| formula | symmetry | system | theory | remark | result |
|---|---|---|---|---|---|
| BaLiCuO2 | Imma, orthorhombic | superlattice period 1 + 1 | rigid-ion Morse (force field) | doubtful: it relaxed to a cell whose proportions differ from the given one's by over 8% | Debye temperature Θ_D from the average sound velocity 265.0 K |
| Ti2Al3Pt3 | R-3m, rhombohedral | superlattice period 1 + 1 | OFR2 | - | density of states N(E) averaged over approximately E_F ± 0.4 eV 0.612 states/eV per atom |
| Nb2CoIrNi8 | Pmn21, orthorhombic | superlattice period 2 + 2 | DFT (r2SCAN) | - | ΔE_f -0.23 eV/atom |
| YAgGe | P63/mmc | - | PET-MAD-S 1.6 (machine-learned potential) | - | ΔE_f -0.67 eV/atom |